Computed values

Formula, Space group, Case, Method, Remark, Result
Hf2Pd, Fd-3m, "neutral Pd-on-Hf antisite (14-fold site), 24-atom cell", vdW-DF, -, DOS near EF (about ±0.4 eV) 1.040 states/eV per atom
monoclinic Y2O3, C2/m, "Cd substituting for Y (site 1 of 3), 1 in 18", r2SCAN meta-GGA, -, unit-cell parameter a 13.94 Å; lattice constant b 3.492 Å; cell parameter along the c axis 8.616 Å; change in cell volume per atom 0.041 %
Mg2SiO4, P-3m1, "Ir substituting for Mg (site 1 of 2), 1 in 12", PET-OMat-S+D3(BJ) (machine-learned potential), -, energy of substitution 7.69 eV
RaCd2As2, P-3m1, -, SCAN0, -, calculated energy band gap 1.52 eV
Sn2GeSi11, P1, "As replacing Sn (As_Sn) (next to 2 Si and 2 Sn), 1 in 4", HSE06 hybrid DFT, -, DOS near EF (about ±0.4 eV) 0.169 states/eV per atom
Mg3Cd3Se5Te, P3m1, "I replacing Se (I_Se) (site 5 of 5), 1 in 20", HSE06 hybrid DFT, -, calculated max. energy gap near EF 1.167 eV; calculated electronic gap between occupied and empty levels 0.000 eV
RuRh2Pt6, C2/m, "neutral Ru-on-Rh antisite, 36-atom cell", DFT (PBEsol), -, DOS near EF (about ±0.4 eV) 1.425 states/eV per atom
SrV2P4O14, P-1, -, DFT (PBEsol), -, calculated max. energy gap near EF 2.492 eV; calculated electronic gap between occupied and empty levels 0.000 eV
Rb2PdN2O4Cl2(100) surface, Cmce, 7.6 Å film, DFT (PBEsol), -, calculated energy band gap 1.89 eV
A15 Cr3Rh, -, "Fe replacing Rh (Fe_Rh), 1 in 8", GAM, doubtful: it includes the strain energy of another functional's geometry, energy of substitution 3.65 eV
Ni3ZnAl2, P4/mmm, -, HSE06 hybrid DFT, -, calculated energy band gap 0.00 eV
Au4Al(001) surface, P213, 10.4 Å film, DFT (PBEsol), -, γ_surf 1.22 J/m²